DFT results

At the ωB97M-V//r2SCAN+rVV10 level, atomic O adsorbed on Ge(100)-(2×1), with one H on each dimer atom (coverage 0.78 per nm², reacted: OH (with H from the surface, on Ge)) (remark: not checked against measurements; other products may be lower) shows a reactive chemisorption energy, gas-phase reference (negative = exothermic) of -5.27 eV.
According to rev-vdW-DF2//r2SCAN+rVV10, SiH3 on the bare p(2×2)-reconstructed Si(100) surface with buckled dimers (coverage 0.85 per nm², reacted: split into SiH (on Si) and 2 × H (on Si), 2 Si-H bonds opened) (remark: the same calculation in r2SCAN+rVV10 missed its lab check; other products may be lower) has a reactive chemisorption energy, gas-phase reference (negative = exothermic) of -3.36 eV.
According to r2SCAN+rVV10, BCl3 precursor or reactant on a dried a-SiO2 film surface with strained, exposed Si and 1.4 free OH/nm² (coverage 0.69 per nm², reacted: split into BCl2 (on O) and Cl (on Si), 1 B-Cl bond opened) (remark: this method missed its lab check; one small patch, and a learned potential made the glass; the surface is metastable, as it has a lower form; other products may be lower) has a reactive chemisorption energy, gas-phase reference (negative = exothermic) of -3.48 eV.
At the rev-vdW-DF2//r2SCAN+rVV10 level, SiCl4 on hydroxylated w-ZnO(0001) with 5.6 bridge-bonded OH per nm² (coverage 0.92 per nm², reacted: split into SiCl3 (on O) and Cl (on Zn), 1 Si-Cl bond opened) (remark: not checked against measurements; the slab has an unscreened polarization field; other products may be lower) shows a reactive chemisorption energy, gas-phase reference (negative = exothermic) of -3.18 eV.
According to HSE06-D3//r2SCAN+rVV10, the H2S/anatase TiO2(001) adsorption system with a bare substrate (coverage 0.78 per nm², reacted: split into SH (on Ti) and H (on O), 1 S-H bond opened) (remark: not checked against measurements; the real surface's reconstruction is left out; other products may be lower) has a reactive chemisorption energy, gas-phase reference (negative = exothermic) of -1.91 eV.
According to r2SCAN+rVV10, BuSH adsorbed on Mo(110), with half a layer of O in threefold hollows (2×1) (coverage 0.89 per nm², reacted: split into C4H9S (on Mo) and H (on Mo), 1 S-H bond opened) (remark: not checked against measurements; other products may be lower) has a reactive chemisorption energy, gas-phase reference (negative = exothermic) of -2.54 eV.
At the ωB97M-V//r2SCAN+rVV10 level, TMIn on the bare GaN(10-10) surface (coverage 1.01 per nm², reacted: split into InCH3 (on Ga and N), CH3 (on N) and CH3 (on Ga), 2 In-C bonds opened) (remark: not checked against measurements; other products may be lower) shows a reactive chemisorption energy, gas-phase reference (negative = exothermic) of -3.52 eV.
At the rev-vdW-DF2//r2SCAN+rVV10 level, EtSH adsorbed on bare bixbyite Y2O3(111) (coverage 0.52 per nm², reacted: split into C2H5S (on Y) and H (on O), 1 S-H bond opened) (remark: not checked against measurements; other products may be lower) shows a reactive chemisorption energy, gas-phase reference (negative = exothermic) of -2.44 eV.
According to vdW-DF2, atomic O on Ru(0001)-(1×1)-H (H in fcc hollows) (coverage 0.99 per nm², reacted: OH (with H from the surface, on Ru)) (remark: not checked against measurements; other products may be lower) has a reactive chemisorption energy, gas-phase reference (negative = exothermic) of -4.73 eV.
At the vdW-DF2 level, ZnEt2 adsorbed on bare Pd(111) (coverage 0.95 per nm², reacted: split into ZnC2H5 (on Pd) and C2H5 (on Pd), 1 Zn-C bond opened) (remark: the same calculation in r2SCAN+rVV10 missed its lab check) shows a reactive chemisorption energy, gas-phase reference (negative = exothermic) of -1.86 eV.
According to HSE06-D3//r2SCAN+rVV10, atomic N adsorbed on hydroxylated monoclinic HfO2(-111), with 2.3 terminal OH, 2.3 bridging OH and 2.3 H2O per nm² (coverage 0.76 per nm², reacted: NOH2 (with H2O from the surface, on Hf)) (remark: not checked against measurements; other products may be lower) has a reactive chemisorption energy, gas-phase reference (negative = exothermic) of -1.98 eV.
At the r2SCAN+rVV10 level, HCHO adsorbed on amorphous Al2O3 with 7.2 OH per nm² (coverage 0.90 per nm², reacted: CH3O2 (with OH from the surface, on Al)) (remark: not checked against measurements; one small patch, and a learned potential made the glass; the surface is metastable, as it has a lower form; other products may be lower) shows a reactive chemisorption energy, gas-phase reference (negative = exothermic) of -1.14 eV.
At the r2SCAN+rVV10 level, dicobalt hexacarbonyl tert-butylacetylene adsorbed on bare Ir(111) (coverage 0.63 per nm², reacted: split into Co2C10H9O4 (on Ir), 2 × CO (on Ir) and H (on Ir), 1 C-H and 2 Co-C bonds opened) (remark: this method missed its lab check; other products may be lower) shows a reactive chemisorption energy, gas-phase reference (negative = exothermic) of -6.90 eV.
At the rev-vdW-DF2//r2SCAN+rVV10 level, AlMe2Cl adsorbed on bare AlN(10-10) (coverage 1.08 per nm², reacted: split into AlCH3Cl (on Al and N) and CH3 (on Al), 1 Al-C bond opened) (remark: not checked against measurements; counts from the monomer, though the vapour can be largely dimers; other products may be lower) shows a reactive chemisorption energy, gas-phase reference (negative = exothermic) of -3.50 eV.
At the rev-vdW-DF2 level, CO2 adsorbed on bare W(110) (coverage 0.88 per nm², reacted: split into CO (on W) and O (on W), 1 C-O bond opened) (remark: the same calculation in r2SCAN+rVV10 missed its lab check; other products may be lower) shows a reactive chemisorption energy, gas-phase reference (negative = exothermic) of -3.23 eV.
At the HSE06-D3//r2SCAN+rVV10 level, HCOOH adsorbed on hydroxylated hexagonal La2O3(0001) with 10.0 OH per nm² (coverage 0.83 per nm², reacted: split into CHO2 (on La) and H (on O), 1 O-H bond opened) (remark: not checked against measurements; one of several forms of this termination; the surface is metastable, as it has a lower form; other products may be lower) shows a reactive chemisorption energy, gas-phase reference (negative = exothermic) of -1.90 eV.